crystal & symmetry & system & theory & remark & result \\
\hline
omega-phase Ti & - & (10-11) surface, 20.5 Å film & r²SCAN+rVV10 & - & density of states within about 0.2 eV of the Fermi energy 1.053 states/eV per atom \\
ScPdAuZn & F-43m & - & LDA & - & density of states within about 0.2 eV of the Fermi energy 0.482 states/eV per atom; Fermi velocity averaged over the Fermi surface 6.876 10⁵ m/s \\
palladium silver sulfide (PdAgS4) & P2/c & (010) surface, 3.9 Å film & PBEsol & - & density of states within about 0.2 eV of the Fermi energy 0.394 states/eV per atom \\
scandium indium selenide (ScIn2Se4) & R-3m & - & rev-vdW-DF2 & - & density of states within about 0.2 eV of the Fermi energy 0.528 states/eV per atom \\
iridium indium oxide (IrIn2O6) & Pnnm & (001) surface, 17.4 Å film & HSE06 & - & density of states within about 0.2 eV of the Fermi energy 0.173 states/eV per atom \\
Ag6Al & R-3 & (11-20) surface, 3.8 Å film & HSE06 & doubtful & density of states within about 0.2 eV of the Fermi energy 0.255 states/eV per atom \\
lanthanum iron silicide (LaFe2Si) & R-3m & (11-20) surface, 4.0 Å film & HSE06 & - & density of states within about 0.2 eV of the Fermi energy 0.345 states/eV per atom; spin polarization near the Fermi level -49.82 %; maximum atom-resolved spin moment 2.982 μ_B \\
scandium indium gallium nitride (Sc4InGaN2) & P-6m2 & - & BEEF-vdW & - & density of states within about 0.2 eV of the Fermi energy 0.539 states/eV per atom \\
Ta2VC2 & R-3m & - & r²SCAN+SOC & - & density of states within about 0.2 eV of the Fermi energy 0.369 states/eV per atom \\
intermetallic RuRh3 & I4/mmm & - & PBEsol & - & density of states within about 0.2 eV of the Fermi energy 1.149 states/eV per atom; shear modulus (VRH average) 189.4 GPa; Hill-averaged Young's modulus 471.8 GPa; elastic tensor component C11 500.7 GPa; elastic tensor component C12 213.5 GPa; elastic tensor component C13 214.2 GPa \\
Cu3Au-type InNi3 & - & (311) surface, 4.4 Å film & r²SCAN & - & density of states within about 0.2 eV of the Fermi energy 1.044 states/eV per atom; spin polarization near the Fermi level -51.80 %; maximum atom-resolved spin moment 0.737 μ_B \\
Ru2CoNiGe4 & Cm & - & BEEF-vdW & - & density of states within about 0.2 eV of the Fermi energy 0.488 states/eV per atom \\
intermetallic V3Cu & Cmmm & (010) surface, 7.8 Å film & HSE06 & - & density of states within about 0.2 eV of the Fermi energy 0.579 states/eV per atom \\
BaSr2Cu & R-3m & (11-20) surface, 6.5 Å film & PBEsol & - & density of states within about 0.2 eV of the Fermi energy 1.422 states/eV per atom \\
cobalt antimonide (Co2Sb3) & R-3c & - & LDA & - & density of states within about 0.2 eV of the Fermi energy 0.818 states/eV per atom \\
barium copper oxide (Ba3Cu2O6) & I4/mmm & (101) surface, 7.7 Å film & r²SCAN & - & density of states within about 0.2 eV of the Fermi energy 0.614 states/eV per atom \\
β-SnLi & - & (001) surface, 17.1 Å film & r²SCAN & - & density of states within about 0.2 eV of the Fermi energy 0.368 states/eV per atom \\
intermetallic Ca6AgGa5 & Cmmm & (010) surface, 15.3 Å film & HSEsol & doubtful & density of states within about 0.2 eV of the Fermi energy 0.370 states/eV per atom \\
titanium vanadium molybdenum nitride (TiVMo2N4) & P-6m2 & (11-20) surface, 7.0 Å film & PBEsol & - & density of states within about 0.2 eV of the Fermi energy 0.589 states/eV per atom \\
hafnium zirconium titanium nitride (HfZrTi2N4) & R-3m & - & HSE06 & - & density of states within about 0.2 eV of the Fermi energy 0.304 states/eV per atom \\
intermetallic NiAgBi2 & P-3m1 & (11-20) surface, 12.9 Å film & PBEsol & doubtful & density of states within about 0.2 eV of the Fermi energy 0.464 states/eV per atom \\
Al3Cu2CoZrHf2 & Amm2 & (110) surface, 7.5 Å film & SOGGA & - & density of states within about 0.2 eV of the Fermi energy 0.935 states/eV per atom \\
intermetallic Mg5Bi & R32 & (10-10) surface, 4.8 Å film & PBEsol & doubtful & density of states within about 0.2 eV of the Fermi energy 0.387 states/eV per atom \\
intermetallic Ta2MoPd & P4/mmm & (110) surface, 11.4 Å film & r²SCAN+SOC & doubtful & density of states within about 0.2 eV of the Fermi energy 0.700 states/eV per atom \\